Computed values

GGA-PBEsol predicts that InZnTiHf in P4mm, No. 99 ((001) biaxial strain, ε∥ = +2.4%, ε⊥ = 0) has a computed energy band gap of 0.00 eV.

PBEsol+D4 gives CaK2H3F in Immm, No. 71 ((001)-plane biaxial strain: -1%) a volume per atom of 18.4 Å3/atom.

GGA-PBEsol predicts that AgLiPdY3 in I4/mmm, No. 139 has a computed energy band gap of 0.00 eV.

GGA-PBEsol predicts that KB2TaO6 in R-3, No. 148 (remark: doubtful) has a directionally averaged hole effective mass (harmonic mean) of 4.405 m_e.

GGA-PBEsol predicts that Al2SrSe4 in P4/nbm, No. 125 has a bulk modulus B0 of 34 GPa.

r²SCAN predicts that AlGaInAs3 in Cc, No. 9 has a volume per atom of 24.5 Å3/atom.

GAM gives IrTi in Cmmm, No. 65 ((001)-plane biaxial strain: +1.5%) (remark: without LO-TO splitting) an ω_max(Γ) of 293 cm-1.

vdW-DF gives Au3ZnY2Mg2 in I4mm, No. 107 a ΔHf of -0.64 eV/atom.

PET-OMat-S (machine-learned potential) predicts that Al5P2AsSb2 in R3m, No. 160 ((0001)-plane biaxial strain: -3%) (remark: without LO-TO splitting) has an ω_max(Γ) of 433 cm-1.

GGA-PBEsol predicts that ZrHfCN in I4_1md, No. 109 has a stiffness matrix element C33 of 549.2 GPa, a stiffness matrix element C44 of 171.3 GPa, a VRH Poisson's ratio of 0.202, a speed of sound (longitudinal, polycrystalline) of 7.130 km s⁻¹, a polycrystalline transverse sound velocity of 4.359 km s⁻¹ and a ΘD (elastic) of 625.0 K.

HSE06 gives CoFe2Ge in P4/mmm, No. 123 ((100) biaxial strain, ε∥ = +1%, ε⊥ = 0) a DOS within ~0.2 eV of EF of 0.275 states/eV per atom, a spin polarization near EF of -14.39 %, a maximum spin magnetic moment on a single atom of 3.232 μB, an E_strain of 2.467 meV/atom and a mean in-plane stress σ∥ (positive = tensile) of 3.067 GPa.

r²SCAN predicts that Na2MnSnTe4 in P-4 (remark: doubtful: it relaxed to a cell whose proportions differ from the given one's by over 8%) has a volume per atom of 36.9 Å3/atom.

revPBE0 predicts that CdMgSTe in Pmm2 (-1.5% biaxial strain in the (100) plane) has a computed energy band gap of 2.55 eV.

r²SCAN+D4+SOC predicts that InRb3P2 in Ibam, No. 72 has a directionally averaged hole effective mass (harmonic mean) of 1.538 m_e.

WC gives MgAs2 in I4_122, No. 98 (remark: doubtful: it includes the strain energy of another functional's geometry) a ΔHf of -0.31 eV/atom.

PET-OMat-S (machine-learned potential) predicts that Ga2AgPd2Y in P-3m1, No. 164 has a minimum optical phonon frequency ω_min at the Γ point (imaginary modes negative) of 66.28 cm-1.

HSE06 gives chalcopyrite ZnSiSb2 ((100) biaxial strain, ε∥ = +1%, ε⊥ = 0) a computed energy band gap of 1.14 eV.

r²SCAN gives GaInPAs in P3m1, No. 156 ((10-10)-plane biaxial strain: -1.6%) a cell parameter along the c axis of 19.90 Å, a mass density of 5.078 g/cm³, an average nearest-neighbor distance ⟨dNN⟩ of 2.447 Å, a shortest bond length from P to its first coordination sphere of 2.347 Å, a distance from phosphorus to the furthest atom in its first coordination sphere of 2.538 Å and an εzz (z normal to the (10-10) plane) of 1.072 %.

DD-r²SCANH predicts that Ga3AlPAs3 in Pmm2 (+1.5% uniaxial strain along [010], other dimensions held) has a computed lowest direct band-gap energy E_dir of 1.752 eV.

rVV10 gives Zn2SiGeSe6 in R3, No. 146 (uniaxially strained by +0.75% along [0001]) (remark: without LO-TO splitting) an ω_max(Γ) of 319 cm-1.

PET-MAD-S 1.6 (machine-learned potential) predicts that GaInBP3 in Imm2, No. 44 has a bulk modulus B0 of 95 GPa.

TM gives NdFe2Si2 in I4/mmm a magnetic moment per atom of 0.56 Bohr magnetons per atom.

GGA-PBEsol predicts that Sr4Ti3O10 in I4/mmm (+1.6% biaxial strain in the (110) plane) (remark: without LO-TO splitting) has an ω_max(Γ) of 688 cm-1.

PET-OMAD-S (machine-learned potential) predicts that AlBAsSb in R3m (remark: metallic, and in good metals electrons carry most of the heat; the lattice part leaves out scattering by electrons, so may be too high) has a minimum optical phonon frequency ω_min at the Γ point (imaginary modes negative) of 67.90 cm-1, an isotropic average of the lattice thermal conductivity tensor at 300 K of 15.59 W m⁻¹ K⁻¹, a lattice thermal conductivity perpendicular to the c axis at 300 K of 15.21 W m⁻¹ K⁻¹, a κL along the c axis at 300 K of 16.37 W m⁻¹ K⁻¹ and a mean phonon thermal conductivity κph at 300 K, excluding phonon-isotope scattering of 15.82 W m⁻¹ K⁻¹.

r²SCAN predicts that GaAuMgSe3 in Cm, No. 8 has a ΔHf of -0.72 eV/atom.

PET-OMat-S (machine-learned potential) predicts that NiRuLa in Imma, No. 74 has a minimum optical phonon frequency ω_min at the Γ point (imaginary modes negative) of 82.87 cm-1.

GGA-PBEsol gives Y6As2PSb3 in C2/m, No. 12 a minimum optical phonon frequency ω_min at the Γ point (imaginary modes negative) of 82.55 cm-1.

HSE06+BSE predicts that TaAlPb2O6 in Fm-3m, No. 225 has a refractive index at λ = 589 nm from the Bethe–Salpeter equation of 2.680.

LDA gives Al2Ga2N3P in P3m1, No. 156 (under an applied pressure of 5 GPa) a DOS within ~0.2 eV of EF of 0.086 states/eV per atom.

r²SCAN predicts that SnBa4GeSeS7 in P1, No. 1 has a highest phonon frequency at q = 0 for the cell used in the calculation of 386.9 cm-1 and a formation energy referenced to the P1 phases of Ba4Sn2SeS7 and Ba4Ge2SeS7 of 6.731 meV/atom.

LDA predicts that Al2B3P4As in R3m, No. 160 (remark: without LO-TO splitting) has an ω_max(Γ) of 771 cm-1.

r²SCAN gives Ag2Y2TeSe3 in Cm, No. 8 a volume per atom of 25.9 Å3/atom.